Computed values

beta-Si₃N₄, Hf–vacancy defect pair (Hf_Si–V_N), -3 charge state, on the nitrogen site with 3 silicon neighbors between 1.73 and 1.74 Å by r2SCAN (remark: such values missed their lab check) → ΔEB(N 1s) w.r.t. perfect bulk (initial-state approx., 1 atom, 2.4 Å from defect center) -2.47 eV, initial-state chemical shift of the N 1s binding energy with respect to the defect-free host, averaged over 2 atoms located 2.5 Å from the center of the defect -2.41 eV, initial-state chemical shift of the N 1s binding energy with respect to the defect-free host, averaged over 2 atoms located 3.1 Å from the center of the defect -1.98 eV, initial-state chemical shift of the N 1s binding energy with respect to the defect-free host, averaged over 2 atoms located 3.3 Å from the center of the defect -1.66 eV, initial-state chemical shift of the N 1s binding energy with respect to the defect-free host, averaged over 2 atoms located 3.4 Å from the center of the defect -1.53 eV
wurtzite GaN (P6₃mc), F–Zn defect pair (F_N–Zn_Ga), in the q = +1 charge state by r2SCAN (remark: such values missed their lab check) → initial-state chemical shift of the N 1s binding energy with respect to the defect-free host, averaged over 3 atoms located 2.5 Å from the center of the defect 0.03 eV, initial-state chemical shift of the N 1s binding energy with respect to the defect-free host, averaged over 3 atoms located 3.3 Å from the center of the defect 0.61 eV, initial-state chemical shift of the N 1s binding energy with respect to the defect-free host, averaged over 2 atoms located 3.8 Å from the center of the defect 0.62 eV, initial-state chemical shift of the N 1s binding energy with respect to the defect-free host, averaged over 2 atoms located 4.1 Å from the center of the defect 0.59 eV